Sr2AuSb (space group P4/mmm), neutral Au self-interstitial (Au_{i}), 32-atom host supercell, chemical potentials taken from the elemental phases / DFT-PBEsol / formation energy 0.15 eV
bismuth selenobromide (space group P3m1), atomically thin sheet, 2-layer stack / DFT (LDA) (remark: doubtful) / IP 5.91 eV
GeBi2S2Te2 (space group R3m) / DFT-r2SCAN (remark: doubtful: it includes the strain energy of another functional's geometry) / heat of formation -0.22 eV/atom
ScMnRh2 (space group Fm-3m) / DFT-r2SCAN (remark: without LO-TO splitting) / maximum zone-center phonon frequency (no LO-TO splitting) 243 cm-1
Sb2S3 (space group P21/c), sheet, 2 layers / HSE06+D3 / calculated smallest direct gap 2.742 eV [measured: bulk Sb2S3 (Pnma): smallest direct gap = 1.72 eV (single crystal, optical absorption)]
Ti3MoCo2Si3 (space group Amm2) / DFT-PBEsol (remark: without LO-TO splitting) / maximum zone-center phonon frequency (no LO-TO splitting) 461 cm-1
ZrCuAl2 (space group C2/m), substitutional Ta on the Zr site (TaZr) (16-fold site), sublattice concentration 1/9 / DFT-r2SCAN / lattice parameter a 9.110 angstrom / lattice parameter b 5.261 angstrom / lattice constant c 8.486 angstrom / mean dopant-site bond length (CN = 16) 3.048 angstrom / volume change per atom -1.169 %
SrMg5In6 (space group Cmmm), (010) facet, 21.2-Å-thick slab / DFT-PBEsol (remark: doubtful) / near-Fermi-level density of states (DOS, window half-width ≈ 0.2 eV) 0.521 states/eV per atom